Calculated properties

* In4SiO8 (No. 12): r²SCAN mean radius of the first coordination shell around the indium site 2.338 Å